Crystal, Symmetry, System, Functional, Zero-phonon line for electron capture in charge state +2 [eV], Reorganisation energy λ for electron capture by a centre of charge +2 [eV], Mean phonon energy Eph for capture of an electron by the +2 charge state [meV], "S (Huang–Rhys, lower bound) for e⁻ capture at q = +2", Classical energy barrier to non-radiative electron capture by the defect in charge state +2 [eV], PL peak position for radiative electron capture by the +2 charge state [eV]
GaAl3P4, P-43m, "As on Al's site, an ordered alloy", HSE06, 1.32, 0.23, 42, 5.5, 1.25, 1.08